Computed values

## antiparallel bilayer of H-WTe2 on GaS midway between AbbA BaB and AbbA CbC stacking, bottom-up stacking notation, uppercase anions, strained into a commensurate 1×1 cell
HSE06-D3(BJ) on r2SCAN+rVV10 geometries results
remark: not checked against measurements; sensitive to the layer spacing, which this method didn't relax
energy difference from the AbbA BaB stacking order: 32.18 meV per unit cell